With r2SCAN+rVV10, we obtain for CdSnSbP [I212121] an average phonon frequency of the Cd atoms of 96 1/cm, an average phonon frequency of the Sn atoms of 128 1/cm, an average phonon frequency of the Sb atoms of 124 1/cm and an average phonon frequency of the P atoms of 263 1/cm.